compound & space group & method & magnetic moment [μB/atom] \\
\hline
LiAgMgSnO4 & P21/c, no. 14 & r2SCAN+rVV10 & 0.0 \\
rhombohedral Sb2Se3 & R-3m, no. 166 & r2SCAN+D4 & 0.0 \\